DFT results

Task: estimate the r2SCAN result for an O atom (bonded to 1 In and 3 Zn; 2.88 Å from the defect) at interstitial H (charge -1; as a hydroxyl; nearest metals Zn at 2.2 Å, In at 2.6 Å, Ga at 2.6 Å, In at 2.7 Å and In at 2.8 Å) in amorphous InGaZnO4 (cooled at 3 K/ps) (remark: not checked against measurements; a learned potential made the glass; metals trap two of the electrons, and in HSE06 such forms are almost never as stable as charge +1; includes a lasting rearrangement of the glass; without the cell's charged background, about 0.2 eV higher per unit of positive charge; with the core hole its sign may differ).
Answer: initial-state O 1s binding-energy shift (relative to its element's mean in the defect-free film) -0.15 eV and initial-state O 1s binding-energy shift (relative to the same atom without the defect) 0.18 eV